Calculated properties

DFT (r2SCAN) predicts that the point defect B_O in α-BeO (charge state -3) has a displacement of B from the lattice site of 0.23 Å.